First-principles data

* FeTi6SbO16 (No. 12): r²SCAN+U crystal density 4.70 g/cm3, E_hull (compound itself excluded from the hull) 7 meV atom⁻¹